## the aqueous cleavage of the In-P bond of In(OH)2(H2O)-PH2 (a cluster model of InP) by acetic acid, 3 further explicit waters, etchant at 1 mol/L, a path on which the metal first binds the new group
ωB97M-V/C-PCM//B3LYP-D4 results
remark: this method missed its lab check; the change with temperature is unreliable; the metal has fewer neighbors than in many solids, so may react far more easily than its film; the metal may hold too few waters; ωB97M-V's barriers on metals are below measured ones
log10 k (Eyring, per bond, k in s⁻¹, 80 °C, 1 M etchant): -1.4

## the gas-phase reaction Ti(OMe)4(NHMe2) → Ti(OMe)4 + HNMe2
ωB97M-V//PBE0-D3(BJ) results
remark: not checked against measurements
reaction Gibbs energy, Δ<sub>r</sub>G, at T = 298 K and p = 1 bar: 6 kJ/mol
reaction Gibbs energy, Δ<sub>r</sub>G, at T = 500 K and p = 1 bar: -30 kJ/mol

## ordered Hf<sub>0.5</sub>Zr<sub>0.5</sub>O<sub>2</sub> (space group Pc, monoclinic), La on the Zr site (LaZr), overall spin moment 3 μB when the defect charge is +2, 2 μB when it is +1
HISS results
remark: the same atoms are lower as another defect; the spin is unsure; the host itself traps this carrier about as well; this method missed its lab check
(2+/+) level relative to the valence band maximum: 0.95 eV
(2+/+) level's depth below the conduction band minimum: 5.54 eV

## amorphous HfF<sub>4</sub> (a-HfF<sub>4</sub>), reaction Hf* + 4 F* + 3 CH3OH(g) → Hf vacancy + HfF(OCH3)3(g) + 3 HF(g) at a top Hf atom (originally bonded to 6 F), lateral cell area of 1.39 nm²
ωB97M-V//r2SCAN+rVV10 results
remark: r2SCAN+rVV10 missed its lab check on which materials etch; one site of one small amorphous model
overall reaction energy per atom removed: 4.29 eV

## gaseous Sc(tBu)Cl2, name: (tert-butyl)dichloroscandium
ωB97M-V//ωB97X-D3(BJ) results
Sc-centred 3d character of the orbital holding the additional electron in the structurally relaxed anion: 57 %
Sc-centred 4s character of the orbital holding the additional electron in the structurally relaxed anion: 26 %
contribution from outside the free atoms' occupied shells to the extra electron's orbital in the optimised anion: 15 %
root-mean-square (RMS) radius of the orbital occupied by the extra electron in the geometry-optimized anion: 1.7 Å

## Sb monomer at a close-packed step on V(110)
transition-state theory on RPBE with PBEsol's prefactor results
remark: the same calculation in r2SCAN+rVV10 missed its lab check on barriers; only a scale, as the barrier is under 3 kT
per-path rate constant for adatom hopping on the terrace at 400 °C: 1e+11 s⁻¹

## gaseous Os(OH)3, name: trihydroxoosmium
binary-encounter-Bethe (BEB) theory on G0W0 levels//ωB97X-D3(BJ) results
remark: not checked against measurements
50 eV total electron ionisation (EI) cross-section: 12.1 Å²
70 eV total electron ionisation (EI) cross-section: 12.9 Å²
100 eV total electron ionisation (EI) cross-section: 12.8 Å²
200 eV total electron ionisation (EI) cross-section: 10.6 Å²
500 eV total electron ionisation (EI) cross-section: 6.51 Å²
1000 eV total electron ionisation (EI) cross-section: 4.01 Å²

## bare rutile SnO2(110), O atom (in C5H7O2; bonded to C, and to Sn of the surface; one of 2 alike) of reacted acetylacetone (enol) (split into C5H7O2 (on Sn) and H (on O)), coverage 0.78 per nm²
r2SCAN+rVV10 results
remark: other products may be lower
oxygen–carbon bond length: 1.28 Å
length of the O-Sn bond to the substrate: 2.06 Å
perpendicular height above the outermost heavy atom of the adsorbate-free substrate: 0.6 Å

## gaseous WHCl4, name: tetrachlorohydridotungsten
G0W0@ωB97X-D3(BJ)//ωB97X-D3(BJ) results
remark: not checked against measurements
ionization energy of occupied level 7, counted from the highest, degenerate levels grouped: 13.0 eV
ionization energy of occupied level 8, counted from the highest, degenerate levels grouped: 13.3 eV
ionization energy of occupied level 9, counted from the highest, degenerate levels grouped: 13.8 eV
ionization energy of occupied level 10, counted from the highest, degenerate levels grouped: 14.2 eV
ionization energy of occupied level 11, counted from the highest, degenerate levels grouped: 14.3 eV
ionization energy of occupied level 12, counted from the highest, degenerate levels grouped: 14.5 eV

## first activated complex in the wet etching of the Ge-N bond of GeF<sub>3</sub>-NH<sub>2</sub>, a cluster for the oxidised surface of a Ge nitride, by H<sub>3</sub>PO<sub>4</sub> in water, 3 further explicit waters, etchant at 1 mol/L, associative path; at this point: Ge-O forms and H transfer
ωB97M-V/SMD//B3LYP-D4 results
Ge-N Wiberg bond order (bond to the leaving group): 0.89
IAO charge on the central Ge atom: 1.94 e
partial charge on the leaving nitrogen from intrinsic atomic orbital analysis: -0.94 e

## diamond cubic elemental silicon (space group Fd-3m, cubic), pair made of a substitutional S impurity and a substitutional Sb impurity (SSi–SbSi), overall spin moment 0 μB when the defect charge is +1, 1 μB when it is 0
HSE06 results
remark: it has rearranged away from the named sites; depends on the cell's size; such barriers missed their lab check, and real ones can be far lower
Marcus activation energy for electron capture by the defect in charge state +1: 0.01 eV

## reaction Mo(PF<sub>3</sub>)<sub>5</sub>* → Mo(PF<sub>3</sub>)<sub>4</sub>* + PF<sub>3</sub>* on Mo/Si-terminated tetragonal MoSi<sub>2</sub>(110)
harmonic transition-state theory on r2SCAN+rVV10//rev-vdW-DF2 results
remark: the same calculation in rev-vdW-DF2 missed its lab check on barriers; only an estimate, as no saddle converged
log10 of the forward rate coefficient in s⁻¹ at 200 °C: 10.3
log10 of the forward rate coefficient in s⁻¹ at 300 °C: 10.7
log10 of the forward rate coefficient in s⁻¹ at 400 °C: 10.9
log10 of the reverse rate constant in s⁻¹ at 300 °C, per site at unit coverages: -9.5